* Ru2InSn in P4/mmm: BEEF-vdW density of states within about 0.2 eV of the Fermi level 0.497 states/eV per atom
* Ga2Al2S5Se in C2: DFT (PBEsol) mean electron mass 0.43 electron masses
* platinum diantimonide (PtSb2) in Fm-3m: r2SCAN meta-GGA (remark: doubtful) mean Fermi velocity 7.350 10⁵ m/s
* RhSrF6 in R-3: r2SCAN+rVV10 largest spin moment on one atom 0.647 μB
* strontium zirconate (SrZrO3) in R-3: HSE06 hybrid DFT calculated band gap 6.4 eV
* Pb3CaBa2S6 in C2/m: DFT (PBEsol) bulk modulus 53 GPa
* zinc-blende cobalt mononitride, under 3 GPa: DFT (PBEsol) (remark: without LO-TO splitting) top optical phonon 653 cm⁻¹
* Au2IrMg3 in P4/mmm: r2SCAN meta-GGA density of states within about 0.2 eV of the Fermi level 0.260 states/eV per atom, Drude plasma energy (mean over directions) 6.353 eV, Drude plasma energy (in the basal plane) 6.087 eV, Drude plasma energy (along c) 6.855 eV, resistivity times mean free path, ρλ (mean over directions) 12.60 10⁻¹⁶ Ω m², resistivity times mean free path, ρλ (in the basal plane) 13.46 10⁻¹⁶ Ω m²
* half-Heusler RhScTe, (001)-plane biaxial strain: +2.25%, cell clamped out of plane: rev-vdW-DF2 lowest optical phonon at the zone centre (negative if imaginary) 151.8 cm⁻¹
* Mo3V in Fm-3m: r2SCAN meta-GGA density of states within about 0.2 eV of the Fermi level 0.508 states/eV per atom, mean Fermi velocity 6.672 10⁵ m/s, shear modulus (Hill average) 107.7 GPa, Young's modulus (Hill average) 283.5 GPa, elastic constant C11 460.8 GPa, elastic constant C12 155.5 GPa
* In3LiSb2Te2 in P-4m2: r2SCAN meta-GGA energy of formation -0.5 eV per atom
* In3SbSeS in Cmcm: DFT (PBEsol) volume 25 Å³ per atom
* AlVO2 in R-3m: DFT (PBEsol) density of states within about 0.2 eV of the Fermi level 0.550 states/eV per atom, mean Fermi velocity 2.850 10⁵ m/s, shear modulus (Hill average) 92.15 GPa, Young's modulus (Hill average) 237.2 GPa, elastic constant C11 268.7 GPa, elastic constant C12 102.0 GPa
* Cu3SbTeS3 in R3m: SevenNet-0 (machine-learned potential) bulk modulus 57 GPa
* AlCoIrTi in F-43m, under 8 GPa: r2SCAN meta-GGA lowest optical phonon at the zone centre (negative if imaginary) 207.2 cm⁻¹
* BiIn4CaSb in Cm: HSE06 hybrid DFT (remark: doubtful: it relaxed to a cell whose proportions differ from the given one's by over 8%) energy of formation -0.2 eV per atom
* Al3NPAs in P3m1, -0.5% biaxial strain in the (11-20) plane: r2SCAN meta-GGA lowest optical phonon at the zone centre (negative if imaginary) 85.26 cm⁻¹
* NaCsTeBr4Cl2 in C2: DFT (PBEsol) energy of formation -1.2 eV per atom
* GaAlFe6Ge4 in Immm: HISS net moment 1.3 μB per atom
* MnPdO2 in R-3m: r2SCAN meta-GGA lowest optical phonon at the zone centre (negative if imaginary) 134.7 cm⁻¹
* Mn2LuO6 in P-31m: BEEF-vdW volume 11 Å³ per atom
* AcLi2NaP2 in P-3m1, -1.5% (0001) biaxial strain: DFT (PBEsol) calculated band gap 0.8 eV
* In3MgBa in I-4m2, +0.5% (001) biaxial strain: HSE06 hybrid DFT lowest optical phonon at the zone centre (negative if imaginary) 47.01 cm⁻¹
* TePI in P3m1: rVV10 volume 31 Å³ per atom